Computed values

With r2SCAN+rVV10, we obtain for Ba2SeF2 [P-3m1] a density of 5.02 g/cm³, an energy above competing phases of 34 meV/atom and a cohesive energy of 5.24 eV/atom.

Calculations on ScAlC [Cmcm] with r2SCAN yield a density of 3.27 g/cm³, a cohesive energy of 5.68 eV/atom and a states at Fermi level of 0.12 per eV per atom.

Calculations on TiVMoB6 [P-6m2] with r2SCAN yield a density of 5.77 g/cm³, an energy above competing phases of 47 meV/atom, a cohesive energy of 6.52 eV/atom and a states at Fermi level of 0.38 per eV per atom.

With r2SCAN+rVV10, we obtain for Cs2CaCl4 [Cmcm] a density of 3.08 g/cm³, an energy above competing phases of 17 meV/atom and a cohesive energy of 3.86 eV/atom.